DFT results

* Zr3TaTe8 in R-3m: rVV10 density of states within about 0.4 eV of the Fermi energy 0.463 states/eV per atom
* orthorhombic CrThS3 in Pnma, No. 62, (001) surface plane, slab thickness = 11.7 Å: TM (remark: not the ground state) E_vac − E_CBM 4.08 eV
* orthorhombic NiTaP in Pnma, No. 62, (010) surface plane, slab thickness = 5.3 Å: DFT (PBEsol) workfunction 4.62 eV
* orthorhombic HgMg2S3 in Fdd2, No. 43, (010) surface plane, slab thickness = 18.2 Å: HSE12 E_vac − E_CBM 3.79 eV
* orthorhombic NbRbS3 in Cmc21, No. 36, (010) surface plane, slab thickness = 6.1 Å: SevenNet-0 (machine-learned potential) γ_surf 0.08 J/m^2
* NaH4AsO5 in P21/m: HSE06 hybrid DFT calculated largest E_g near the Fermi energy 6.054 eV, calculated HOMO-LUMO gap 6.054 eV
* SrAgIn in P-62m, (10-10) surface, 20.2 Å film: PET-OMAD-S (machine-learned potential) γ_surf 0.65 J/m^2
* triclinic AlMnY3PS6 in P1, No. 1, pair in the middle configuration: r2SCAN meta-GGA (remark: not the ground state) lattice parameter a 6.208 Å, cell length b 9.673 Å, unit-cell parameter c 9.607 Å, shortest P···P pair distance d_min 4.085 Å
* monoclinic PbFeSr2O6 in P21/c, No. 14, neutral iron-on-lead antisite defect (Fe_Pb), 40-atom host supercell: r2SCAN+rVV10 (remark: not the ground state) density of states within about 0.4 eV of the Fermi energy 0.082 states/eV per atom, spin polarization ratio near the Fermi energy 66.46 %, net spin magnetization integrated over the cell 20 μB, maximum site-projected spin moment 3.529 μB
* FeCo2NiSe6 in R3, Mn substituting for Co (site 2 of 2), 1 in 6: HSE06 hybrid DFT substitution energy -3.08 eV
* orthorhombic Al5Cr2V2 in Immm, No. 71: vdW-DF2 density of states within about 0.4 eV of the Fermi energy 0.958 states/eV per atom, spin polarization ratio near the Fermi energy 3.24 %, maximum site-projected spin moment 1.142 μB
* Ru2CoAl2 in I4/mmm, (001) surface, 7.0 Å film: DFT-LDA workfunction 3.44 eV
* monoclinic SnHgAg2S3Te in Cm, No. 8, neutral tin vacancy defect (Vac_Sn), 32-atom host supercell: HSE06 hybrid DFT average nearest-neighbor outward relaxation at the defect site -0.726 Å, maximum host-atom displacement 2.535 Å
* triclinic Al2Ga4PSb2As3 in P1, No. 1: r2SCAN meta-GGA E_f -0.39 eV/atom
* tetragonal PtZr2Si2 in P4/mbm, No. 127, (100) surface plane, slab thickness = 6.3 Å: DFT-LDA E_vac − E_CBM 3.93 eV
* Ag2CuSnTe4 in I-42m, (100) surface, 6.1 Å film: HSE06 hybrid DFT (remark: doubtful: it includes the strain energy of another functional's geometry) γ_surf 0.46 J/m^2